Computed values

formula  case  method  remark  result
clean molybdenum (110) surface  MoCl5 adsorbed on a full inhibitor layer of diethyl sulfide (bound by Et2S → C2H5S* + C2H5*; 2.6 per nm²), cell footprint 1.54 nm², gas pressure set to 10 Pa  transition-state theory on r2SCAN+rVV10  not checked against measurements; the inhibitors move aside, over an unknown barrier; with estimated vibrations  log10 of the equilibrium fractional coverage by the intact molecule, ignoring reactions (400 °C) 0.0
amorphous SiO2 with 4.1 OH per 100 Å² of surface  tricarbonyl(trimethylenemethane)ruthenium adsorbed on a full inhibitor layer of butyl(dimethylamino)dimethylsilane (bound by SiMe2(nBu)(NMe2) + H* → SiC6H15* + C2H7N; 2.1 per nm²), cell footprint 1.45 nm², gas pressure set to 10 Pa  transition-state theory on HSE06-D3(BJ)//r2SCAN+rVV10  not checked against measurements; one patch of a glass that a learned potential made; the slab has a lower form; with estimated vibrations  log10 of the equilibrium fractional coverage by the intact molecule, ignoring reactions (250 °C) -10.1
amorphous Al2O3 with 7.2 OH per 100 Å² of surface  butanal adsorbed, cell footprint 1.11 nm², gas pressure set to 10 Pa  transition-state theory on optB88-vdW//r2SCAN+rVV10  not checked against measurements; includes a surface proton's move; one patch of a glass that a learned potential made; the slab has a lower form  log10 of the equilibrium fractional coverage by the intact molecule, ignoring reactions (250 °C) -3.3
clean ruthenium (0001) surface  trichloro(cyclopentadienyl)hafnium adsorbed on a full inhibitor layer of aniline (bound by aniline → C6H6N* + ½ H2; 1.9 per nm²), less one molecule per cell,, cell footprint 1.57 nm², gas pressure set to 10 Pa  transition-state theory on optB88-vdW//r2SCAN+rVV10  not checked against measurements; with estimated vibrations  log10 of the equilibrium fractional coverage by the intact molecule, ignoring reactions (250 °C) 0.0
amorphous HfO2 with 6.7 OH per 100 Å² of surface  tetrakis(tert-butoxo)hafnium adsorbed, cell footprint 2.39 nm², gas pressure set to 10 Pa  transition-state theory on r2SCAN+rVV10  not checked against measurements; one patch of a glass that a learned potential made  log10 of the equilibrium fractional coverage by the intact molecule, ignoring reactions (250 °C) 0.0
bare W(110)  MoCl5 adsorbed on a full inhibitor layer of ethanethiol (bound by EtSH → C2H5S* + ½ H2; 6.1 per nm²), less one molecule per cell,, 1.48 nm² cell, gas at 10 Pa  transition-state theory on rev-vdW-DF2//r2SCAN+rVV10  not checked against measurements; the inhibitors move aside, over an unknown barrier; with estimated vibrations  log10 of the equilibrium fractional coverage by the intact molecule, ignoring reactions (400 °C) 0.0
Cu2O(100) with 5.6 bridging OH/nm² (model of native copper oxide)  (cyclopentadienyl)trimethoxohafnium adsorbed, cell footprint 1.43 nm², gas pressure set to 10 Pa  transition-state theory on HSE06-D3(BJ)//r2SCAN+rVV10  not checked against measurements  log10 of the equilibrium fractional coverage by the intact molecule, ignoring reactions (250 °C) -5.7
amorphous Si3N4, surface groups: 4.3 NH2/nm² + 4.3 NH/nm²  ZrCl4 adsorbed, cell footprint 1.16 nm², gas pressure set to 10 Pa  transition-state theory on rev-vdW-DF2//r2SCAN+rVV10  not checked against measurements; one patch of a glass that a learned potential made; the slab has a lower form  log10 of the equilibrium fractional coverage by the intact molecule, ignoring reactions (250 °C) 0.0
hydroxylated m-ZrO2(-111) with 4.5 bridging OH/nm²  trichloro(cyclopentadienyl)hafnium adsorbed, cell footprint 1.33 nm², gas pressure set to 10 Pa  transition-state theory on HSE06-D3(BJ)//r2SCAN+rVV10  not checked against measurements; includes a rearrangement of the surface  log10 of the equilibrium fractional coverage by the intact molecule, ignoring reactions (250 °C) 0.0
TiN(111) capped by 1 ML O in the next-layer N positions, with one in three O bearing H  tetrakis(dimethylamido)molybdenum adsorbed, cell footprint 0.93 nm², gas pressure set to 10 Pa  transition-state theory on r2SCAN+rVV10  not checked against measurements; a lower, reacted state exists  log10 of the equilibrium fractional coverage by the intact molecule, ignoring reactions (250 °C) -3.5
amorphous WO3 with 4.1 × 10¹⁴ OH/cm² (model of W native oxide)  MoCl5 adsorbed on a full inhibitor layer of (dimethylamino)trimethylsilane (bound by SiMe3(NMe2) + H* → SiC3H9* + C2H7N; 2.7 per nm²), less one molecule per cell,, cell footprint 1.46 nm², gas pressure set to 10 Pa  transition-state theory on r2SCAN+rVV10  not checked against measurements; one patch of a glass that a learned potential made; with estimated vibrations  log10 of the equilibrium fractional coverage by the intact molecule, ignoring reactions (400 °C) -7.3